orthorhombic BaO3Zn2 [#33] was studied in r²SCAN, of the electrons alone, at long wavelengths, where its birefringence equals 0.029 and its refractive index equals 2.001.

Within r²SCAN with independent particles and HSE06's gap, rhombohedral trithorium tetranitride [#166] is found to have a spread of the onset of absorption between polarisations of 0.06 eV, an electronic permittivity by independent particles of 7.38, a limiting solar efficiency of a film 500 nm thick of 3.2 % and an absorption coefficient at 589 nm of 0.00 per μm.

Within r2SCAN meta-GGA, the (111) surface of tetragonal PPt5Zn [#123] is found to have a work function of 5.2 eV.

Within r²SCAN with the gap of HSE06, with independent particles, rhombohedral Ho6IrO12 [#148] is found to have a film's extinction coefficient k at 193 nm of 0.43 and a film's refractive index n at 193 nm of 2.51.

rhombohedral aluminium arsenite [#148] was studied in r²SCAN0, where its calculated band gap equals 6.2 eV.

orthorhombic Bi2O5Ti [#36] was studied in r2SCAN meta-GGA, where its calculated Kane energy of the transition across the least direct gap equals 1.18 eV.

Within r2SCAN meta-GGA, tetragonal Ge2Ru2Sr [#139] is found to have a bulk modulus of 83 GPa.

monoclinic H8NaNi4 [#12] was studied in r²SCAN, harmonic, where its top of the phonon spectrum by r2SCAN equals 1304 cm⁻¹, its lowest phonon among the waves that double the cell (negative if imaginary) by r2SCAN equals 8 cm⁻¹, its ratio of the lowest phonon gap's upper edge to its lower (1 if there is no gap) by r2SCAN equals 3.22 and its harmonic heat capacity per volume at 298 K by r2SCAN equals 1.985 MJ/(m³·K).

Within r2SCAN meta-GGA, the (102) surface of Li2SrAg2 [P4/mmm] is found to have a surface energy of 0.6 J/m².

rhombohedral CoNiSi4 [#166] was studied in r²SCAN with the coupling to phonons, where its Sommerfeld coefficient γ in r2SCAN, with any correction for spin-orbit coupling equals 2.89 mJ/(mol K²).

The (10-11) surface of hexagonal B4CrHf [#191] was studied in r2SCAN meta-GGA, where its surface energy equals 3.1 J/m².

trigonal Al2Ca2S5 [#164] was studied in HSE06 hybrid DFT, where its calculated least direct gap equals 2.64 eV.

Within linear response in r²SCAN, rhombohedral C4NbTi3 [#166] is found to have an electron-phonon coupling λ of 0.46.

tetragonal La4SnTe3 [#139] was studied in r²SCAN+rVV10, where its ratio of the second-greatest to the greatest of the three principal plasma energies equals 1, its share of sunlight that a flat surface absorbs equals 62 %, its plasmonic quality −ε1/ε2 at 800 nm equals 0.00, its reflectance at 800 nm equals 33 % and its contrast of the reflectance between polarisations at 800 nm equals 3 points.

Within r2SCAN meta-GGA, Ti3Co2Zn3 [R-3m] (remark: the magnetic order is undecided) is found to have a largest atomic moment of 1.54 μB, a magnetisation of 0.00 T, a size of the spin polarisation at Fermi level of 0.00 % and a lead of parallel spins over the best other order of -3 meV per magnetic atom.

Within r²SCAN0, of the electrons alone, at long wavelengths, rhombohedral perovskite AlBiO3 is found to have a birefringence of 0.043 and a refractive index of 2.189.